{"compound": "zirconium dichloride (ZrCl2)", "space_group": "Fmm2", "method": "r²SCAN+rVV10", "calculated smallest direct gap [eV]": 1.544}